[DFT (LDA)] Sn4GeSeTe4 (space group R3m), (11-20) surface, 4.4 Å film: EA = 4.15 eV
[DFT-PBE] Cd2SnO4, (010) film, about 10 Å thick, with Ge for the outermost Cd: EA = 4.43 eV
[HSE06@PBE] hafnon (hafnium silicate), (1 1 0) slab, 4.7 Å thick layer: EA = 3.47 eV
[DFT-PBEsol] GeBiSbTe₄, two-dimensional (2D) nanosheet: EA = 4.29 eV
[HSE06@PBE] monoclinic ordered Si₀.₅Ge₀.₅(0 0 1) surface (space group C2/c, no. 15), slab thickness 11.1 Å, H-passivated: EA = 3.39 eV
[DFT-PBEsol] rhombohedral ZrSiC₂(11-20) surface (space group R3m, no. 160), 9.9 Å thick layer: EA = 2.89 eV
[PBEsol+D3] trigonal lithium aluminum disulfide(11-20) surface (space group P3m1, no. 156), 5.6 Å thick layer: EA = 3.32 eV
[DFT-PBEsol] orthorhombic ordered Cd₀.₈Hg₀.₂Te(1 0 0) surface (space group Imm2, no. 44), 9.2 Å thick layer: EA = 3.98 eV
[DFT-r2SCAN] Ge2N2O (space group Cmc21), (110) surface, 9.8 Å film: EA = 4.30 eV
[PBE+D3(BJ)] hexagonal ordered InSe₀.₅S₀.₅ (space group P6₃mc, no. 186), two-dimensional (2D) nanosheet, 2 monolayers (remark: doubtful): EA = 4.84 eV
[RPBE] tetragonal Al₃PAs₂(1 0 0) surface (space group I-4m2, no. 119), 4.0 Å thick layer: EA = 3.44 eV
[DFT (LDA)] monoclinic SnGeSi(1 0 0) surface (space group C2/m, no. 12), slab thickness 6.2 Å, H-passivated: EA = 3.89 eV
[HSE06@PBE] HfSnS4 (space group Imma), (110) surface, 5.2 Å film: EA = 4.56 eV
[DFT-PBEsol] zinc-blende GaAs (space group F-43m), (110) surface, 22.4 Å film: EA = 4.40 eV [lab value: electron affinity = 4.07 eV (single crystal, (110) face, photoelectric threshold minus gap)]
[DFT (LDA)] trigonal ordered Ga₀.₅Al₀.₅N(11-20) surface (space group P3m1, no. 156), 4.7 Å thick layer: EA = 4.08 eV
[DFT (LDA)] trigonal InAl₂NP₂(11-20) surface (space group P3m1, no. 156), 7.5 Å thick layer: EA = 4.24 eV